First-principles data

Within HSE06, In2S3 [I41md] is found to have a calculated smallest direct gap of 2.88 eV, a mass per unit volume of 3.47 g cm⁻³ and a signed distance to the hull of all other phases (positive above) of 30 meV atom⁻¹. In experiments on In2S3 (I41/amd), the density is 4.63 g/cm³. In experiments on In2S3 (β, I41/amd), the smallest direct gap is 2.0 eV (300 K, optical).
AlAu₂Sc [Fm3̄m] was studied in r2SCAN, where its highest Γ-point phonon frequency without LO–TO splitting equals 236 1/cm, its min. optical phonon freq. equals 62 1/cm and its phonon ω_rms equals 145 1/cm.